{"formula": "Rb2LiRhBr6", "sg": "#164", "case": "+3% strain applied along the [11-20] axis", "xc": "r²SCAN", "static dielectric constant": 8.0}
{"formula": "AuCu", "sg": "R-3m", "xc": "PET-OMAD-S (machine-learned potential)", "ΔHf [eV/atom]": 0.01, "experiment": "AuCu (AuCu I, P4/mmm): formation enthalpy = -17.9 kJ/mol (298 K)"}